r²SCAN+rVV10 shifted to the HSE06 gap predicts that PbHgNpCl6 (space group P-31c) has a theoretical absorption threshold measured from the band-gap energy of 0.05 eV, an E_onset (direct absorption, α = 10/μm) of 1.51 eV, a direct contribution to the absorption coefficient at 589 nm of 1.8 per μm and a photovoltaic efficiency limit of a 0.5 μm film from direct optical transitions of 17.5 %. r²SCAN+U shifted to the HSE06 gap predicts that Co3(PO4)4 (space group P21/c) has a theoretical absorption threshold measured from the band-gap energy of 0.31 eV, an E_onset (direct absorption, α = 10/μm) of 1.10 eV, a direct contribution to the absorption coefficient at 589 nm of 14 per μm and a photovoltaic efficiency limit of a 0.5 μm film from direct optical transitions of 15.4 %. r²SCAN+rVV10 shifted to the HSE06 gap gives BiAsSe3 (space group P21/m) a theoretical absorption threshold measured from the band-gap energy of 0.36 eV, an E_onset (direct absorption, α = 10/μm) of 1.37 eV, a direct contribution to the absorption coefficient at 589 nm of 27 per μm and a photovoltaic efficiency limit of a 0.5 μm film from direct optical transitions of 20.4 %. r²SCAN shifted to the HSE06 gap predicts that Sr3Si8P14 (space group P21/c) has a theoretical absorption threshold measured from the band-gap energy of 0.57 eV, an E_onset (direct absorption, α = 10/μm) of 2.55 eV, a direct contribution to the absorption coefficient at 589 nm of 0.69 per μm and a photovoltaic efficiency limit of a 0.5 μm film from direct optical transitions of 14.1 %.